Within ωB97X-D3(BJ), gaseous Ge(SiH3)4⁻ (doublet, anion of: tetrakis(silyl)germane) is found to have a shortest Ge-Si distance (center to ligand) of 2.370 Å, a longest Ge-Si distance (center to ligand) of 2.515 Å, a smallest Si-Ge-Si angle of 95 degrees and a largest Si-Ge-Si angle of 158 degrees.